DFT-PBEsol predicts that cubic LiPt7 (#225) has a crystallographic density D_x of 19.57 g/cc, an E_compound − E_competing phases of -35 meV/atom and a N(E_F) of 1.11 per eV per atom. r²SCAN+rVV10 predicts that monoclinic KAuI4 (#14) has a crystallographic density D_x of 5.34 g/cc, an E_compound − E_competing phases of -8 meV/atom and an atomisation energy per atom of 2.37 eV atom⁻¹. r²SCAN+rVV10 gives chalcopyrite ZnSnAs2 a crystallographic density D_x of 5.55 g/cc, an E_compound − E_competing phases of -98 meV/atom and an atomisation energy per atom of 3.07 eV atom⁻¹. Experiment gives it a density of 5.533 g/cm³ (chalcopyrite, 298 K, X-ray). DFT-r2SCAN gives Sc2InC MAX phase a crystallographic density D_x of 4.85 g/cc, an E_compound − E_competing phases of 4 meV/atom, an atomisation energy per atom of 5.20 eV atom⁻¹ and a N(E_F) of 0.26 per eV per atom. r²SCAN+rVV10 gives tetragonal NaSn3Se4 (#139) a crystallographic density D_x of 5.70 g/cc, an E_compound − E_competing phases of 19 meV/atom, an atomisation energy per atom of 3.43 eV atom⁻¹ and a N(E_F) of 0.35 per eV per atom. DFT-r2SCAN predicts that Sc11Ga20WO48 (F222) has a crystallographic density D_x of 5.54 g/cc, an E_compound − E_competing phases of 87 meV/atom and an atomisation energy per atom of 5.67 eV atom⁻¹. DFT-r2SCAN gives TiRhSi (Pnma) a crystallographic density D_x of 6.91 g/cc, an E_compound − E_competing phases of -87 meV/atom, an atomisation energy per atom of 5.94 eV atom⁻¹ and a N(E_F) of 0.85 per eV per atom. DFT-r2SCAN predicts that tetragonal NbO(AsO4) (#85) has a crystallographic density D_x of 4.67 g/cc, an E_compound − E_competing phases of -49 meV/atom and an atomisation energy per atom of 5.47 eV atom⁻¹. DFT-r2SCAN gives tetragonal Co2B (#140) a crystallographic density D_x of 8.29 g/cc, an E_compound − E_competing phases of 8 meV/atom, an atomisation energy per atom of 5.37 eV atom⁻¹ and a N(E_F) of 0.40 per eV per atom. Measurements on it find a density of 8100 kg/m³. r²SCANh gives triclinic Ag7Cd4NiGe4S16 (#1) a crystallographic density D_x of 4.77 g/cc and an E_compound − E_competing phases of 16 meV/atom. DFT-r2SCAN predicts that Th2Ru12P7 (P-6) has a crystallographic density D_x of 10.31 g/cc, an E_compound − E_competing phases of -39 meV/atom, an atomisation energy per atom of 6.13 eV atom⁻¹ and a N(E_F) of 0.15 per eV per atom. DFT-r2SCAN predicts that orthorhombic HfMnGe (#62) has a crystallographic density D_x of 10.27 g/cc, an E_compound − E_competing phases of 9 meV/atom, an atomisation energy per atom of 5.11 eV atom⁻¹ and a N(E_F) of 0.26 per eV per atom. DFT-r2SCAN gives orthorhombic Y3Rh2Si3 (#63) a crystallographic density D_x of 6.05 g/cc, an E_compound − E_competing phases of 2 meV/atom, an atomisation energy per atom of 5.71 eV atom⁻¹ and a N(E_F) of 0.47 per eV per atom. DFT-r2SCAN predicts that Bi15V16AsO64 (I-4m2) has a crystallographic density D_x of 6.16 g/cc, an E_compound − E_competing phases of 22 meV/atom and an atomisation energy per atom of 5.14 eV atom⁻¹. r²SCAN+rVV10 predicts that orthorhombic CsNdHgTe3 (#63) has a crystallographic density D_x of 6.25 g/cc and an E_compound − E_competing phases of -31 meV/atom. DFT-r2SCAN gives hexagonal LaZn5 (#191) a crystallographic density D_x of 7.23 g/cc, an E_compound − E_competing phases of 1 meV/atom, an atomisation energy per atom of 2.22 eV atom⁻¹ and a N(E_F) of 0.34 per eV per atom. r²SCAN+rVV10 predicts that BiCuS2 (Pnma) has a crystallographic density D_x of 6.48 g/cc, an E_compound − E_competing phases of -3 meV/atom and an atomisation energy per atom of 3.58 eV atom⁻¹. In the lab, it shows a density of 6.38 g/cm³ (emplectite, 298 K, specific gravity). r²SCAN+U gives rhombohedral Zn2FeGaTi2(PO4)6 (#146) a crystallographic density D_x of 3.56 g/cc and an E_compound − E_competing phases of 12 meV/atom. r²SCAN+rVV10 gives cubic La4Si3 (#220) a crystallographic density D_x of 5.28 g/cc, an E_compound − E_competing phases of -11 meV/atom, an atomisation energy per atom of 5.25 eV atom⁻¹ and a N(E_F) of 0.03 per eV per atom. DFT-r2SCAN predicts that orthorhombic ScZr2Sn (#63) has a crystallographic density D_x of 6.42 g/cc, an E_compound − E_competing phases of 62 meV/atom, an atomisation energy per atom of 5.08 eV atom⁻¹ and a N(E_F) of 0.84 per eV per atom. r²SCAN+rVV10 gives tetragonal GaGe2Bi (#122) a crystallographic density D_x of 6.48 g/cc, an E_compound − E_competing phases of 107 meV/atom, an atomisation energy per atom of 3.31 eV atom⁻¹ and a N(E_F) of 0.07 per eV per atom. DFT-r2SCAN gives monoclinic Cu6ZnAl3 (#11) a crystallographic density D_x of 7.01 g/cc, an E_compound − E_competing phases of 14 meV/atom, an atomisation energy per atom of 3.76 eV atom⁻¹ and a N(E_F) of 0.25 per eV per atom. DFT-r2SCAN gives Cu2B2Te3Se (C2) a crystallographic density D_x of 6.21 g/cc, an E_compound − E_competing phases of 172 meV/atom and an atomisation energy per atom of 3.64 eV atom⁻¹. DFT-r2SCAN gives rhombohedral U4Nb4C7 (#160) (spin polarisation off) a crystallographic density D_x of 11.54 g/cc, an atomisation energy per atom of 7.16 eV atom⁻¹ and a N(E_F) of 0.885 per eV per atom. DFT-r2SCAN predicts that face-centered cubic Co has a crystallographic density D_x of 9.03 g/cc, an atomisation energy per atom of 4.73 eV atom⁻¹ and a N(E_F) of 0.619 per eV per atom. As measured, it has a density of 8.8 g/cm³ (fcc, 298 K) and a cohesive energy of 440 kJ/mol (fcc, heat of atomization at 298 K). r²SCAN+rVV10 gives Sc5Sb4S (I4/mmm) a crystallographic density D_x of 5.21 g/cc, an E_compound − E_competing phases of 54 meV/atom, an atomisation energy per atom of 4.82 eV atom⁻¹ and a N(E_F) of 0.26 per eV per atom. DFT-r2SCAN gives monoclinic La2Ti2SiO9 (#14) a crystallographic density D_x of 4.94 g/cc, an E_compound − E_competing phases of 29 meV/atom and an atomisation energy per atom of 6.88 eV atom⁻¹. DFT-r2SCAN predicts that triclinic Zn6VO4(PO4)3 (#1) has a crystallographic density D_x of 3.91 g/cc, an E_compound − E_competing phases of 5 meV/atom and an atomisation energy per atom of 4.79 eV atom⁻¹. r²SCAN+rVV10 predicts that hexagonal InAlS3 (#169) has a crystallographic density D_x of 3.41 g/cc, an E_compound − E_competing phases of 4 meV/atom and an atomisation energy per atom of 4.13 eV atom⁻¹. r²SCAN+U+rVV10 predicts that orthorhombic perovskite TbFeO3 has a crystallographic density D_x of 7.76 g/cc and an E_compound − E_competing phases of -35 meV/atom. Measurements on it find a density of 7.66 g/cm³ (orthorhombic perovskite). DFT-r2SCAN predicts that cubic NdNi4In (#216) has a crystallographic density D_x of 9.23 g/cc, an E_compound − E_competing phases of 18 meV/atom and a N(E_F) of 0.61 per eV per atom. DFT-r2SCAN predicts that tetragonal TlSr2YCu2O7 (#123) has a crystallographic density D_x of 6.82 g/cc, an E_compound − E_competing phases of -4 meV/atom and an atomisation energy per atom of 4.99 eV atom⁻¹.